Calculated properties

optB88-vdW//rev-vdW-DF2 predicts that cyclo[CCCHCH₂CHCCHCH]_ad → CCHCH₂CHCCHCHC_ad on the (111) surface of Pt (remark: not checked against measurements) has a reaction energy for separately adsorbed reactants and products of -0.71 eV.
binary-encounter-Bethe (BEB) theory on G0W0 levels//ωB97X-D3(BJ) gives gaseous HI (name: hydrogen iodide) (remark: not checked against measurements) an electron impact energy at maximum σ_ion of 54 eV.
HSE06 ΔSCF on r2SCAN+rVV10 geometries predicts that an O atom (bonded to H and C, and to Hf of the surface; donating an H bond to O) of intact adsorbed iPrOH on fluorinated (001) surface of monoclinic HfO₂ with a bridging F coverage of 7.6 nm⁻² (θ = 0.95 nm⁻²) (remark: its lab check passed, but had no case like this; one of several forms of this termination; the surface is metastable, as it has a lower form) has a BE(O 1s) relative to E_vac of the surface prior to adsorption (single-line experimental calibration) of 538.91 eV and an O 1s BE shift from the substrate signal of 2.43 eV.
optB88-vdW//rev-vdW-DF2 gives W(C₂H₄)Br* → WBr* + C₂H₄* on W(110) (remark: the same calculation in rev-vdW-DF2 missed its lab check) a forward activation barrier from the adsorbed reactant of 1.49 eV.
HSE06 ΔSCF gives an O atom (bonded to 2 Si at 1.62 to 1.64 Å with an angle of 154°; 1.9 Å from the defect's centre; 1.0 Å into the amorphous SiO2 from the interface) at a Si vacancy (charge 0; 0.9 Å into the Si from the interface) in a stack of SiO2 on Si(111) (remark: atoms' shifts narrowly missed their lab check; one small model of the interface) an O 1s CLS vs. mean BE inside defect-free a-SiO₂ of -0.82 eV.
r2SCAN gives an O atom (bonded to 1 In and 2 Ga at 1.86 to 2.18 Å) in amorphous In-Ga mixed oxide with a molar In-to-Ga ratio of 1:5 (melt-quench model no. 8, without defects) (remark: such values missed their lab check; a learned potential made the glass) a C_Q(¹⁷O) of 5.98 MHz and a quadrupolar asymmetry parameter ηQ of 0.29.
DD-PBE0 on HSE06 geometries predicts that the Li-Au pair (Liᵢ–Au_{Si}) in diamond cubic elemental silicon (charge -1, spin 1/2, about C1 symmetry, nucleus: Si with 4 Si at 2.36 to 2.37 Å, 3.86 Å from the atom with the most spin) (remark: the isotropic part lacks core polarization) has an isotropic ²⁹Si hyperfine parameter A_iso of -23.8 MHz and an anisotropic ²⁹Si hyperfine constant b (A∥ = a + 2b) of -3.97 MHz.
PBEsol on HSE06 geometries gives a complex of a vanadium substitutional on Si and an Al substitutional on Si in 4H-carborundum (4H polytype, charge -1, spin 1/2, on the hexagonal site of Si and the quasi-cubic site of Si, about Cs symmetry, nucleus: Si with 4 C at 1.86 to 1.89 Å, 3.1 Å from the atom with the most spin, mean of 4 alike) a N↑ − N↓ in the atom's Voronoi cell of 0.010 electrons.
r2SCAN gives the Be-Mn pair (Beᵢ–Mn_{Ga}) in α-gallium mononitride (charge +2, Cs symmetry, local vibrational mode: the 6th highest of 7, in a phonon gap) (remark: its lab check passed, but had no case like this) a vibrational frequency in the harmonic approximation of 465 cm⁻¹.
HSE06 (partly with r2SCAN force constants) + T-matrix and Boltzmann transport gives a H substitutional on N (H_{N}) in boron nitride (space group No. 216) (neutral, H relaxed off-center, defect concentration 1 × 10²⁰ cm⁻³, 300 K, RTA) (remark: the same calculation in r2SCAN missed its lab check; from a small supercell, whose images affect the defect strongly; rough, as a distortion around the defect is nearly unstable) a 50% accumulation frequency of the lattice thermal conductivity of 5.8 THz and a phonon mean free path Λ corresponding to a normalized cumulative thermal conductivity of 50% of 410 nm.
r2SCAN gives (001) cleavage with Nb replacing Mo atoms at the fracture plane in moly disilicide (space group No. 139) (C11b structure, 2.44 Nb per nm² or 1 per 4 primitive cells of the plane, charge-neutral cell, cleaved between atomic planes 1.33 Å apart, Si-terminated on both sides) an unrelaxed separation energy at an opening displacement of 2.2 Å of 4.631 J/m^2 and an ideal work of separation (rigid, fully separated) of 4.991 J/m^2.
optB88-vdW//rev-vdW-DF2 predicts that CF₂O* dissociation to CFO* + F* at the (100) surface of iridium (remark: not checked against measurements) has a reaction energy for separately adsorbed reactants and products of -0.90 eV.
r2SCAN+rVV10 gives the band of the bend of NH bonded to C and two Mo (mixed with the bend of CH bonded to two C and two Mo; the highest in wavenumber of 3 such; one mode per cell) at the reacting site after the step aniline → NHPh* + H* (aniline dissociates at a bond to H) on bare Mo(110) (1.1 nm² cell) (remark: such values missed their lab check in r2SCAN+rVV10; the product may have lower forms) a vibrational frequency in the harmonic approximation of 1161 cm⁻¹.
PBEsol predicts that monolayer SnGeSeTe in the SnS structure (Ge, Te above, Sn, Se below) (with no polar displacement, on its own relaxed lattice) (remark: not checked against measurements) has a total energy minus that of the polar form of 1.98 meV per 4-atom cell.
PBEsol ΔSCF on HSE06 geometries gives an N atom (bonded to 3 Si at 1.76 to 1.82 Å; 3.6 Å from the defect's centre; 0.3 Å into the amorphous Si3N4 from the interface) at an N vacancy with added H (charge 0; 0.3 Å into the amorphous Si3N4 from the interface) in a stack of Si₃N₄ on (001) silicon (remark: atoms' shifts narrowly missed their lab check; one small model of the interface; atoms move off their sites) a N 1s CLS vs. mean BE inside defect-free a-Si₃N₄ of 0.05 eV, an initial-state contribution to the N 1s core-level shift relative to the mean line position inside defect-free amorphous Si₃N₄ of 0.74 eV and a N 1s final-state shift, referenced to the mean peak position in the interior of the pristine amorphous Si₃N₄ of -0.69 eV.
HSE06 on r2SCAN geometries predicts that an O atom (bonded to 3 In and 1 Zn at 2.09 to 2.23 Å) in amorphous indium gallium zinc oxide with an atomic ratio of In:Ga:Zn = 3:2:1 (melt-quench model no. 5, without defects) (remark: such values missed their lab check; a learned potential made the glass) has a C_Q(¹⁷O) of 2.10 MHz.